Compound & Space group & Theory & Lowest optical phonon at the zone centre (negative if imaginary) [cm⁻¹] \\
\hline
ordered Hf0.25Zr0.75N & I4/mmm, no. 139 & MACE-MPA-0 (machine-learned potential) & 111.3 \\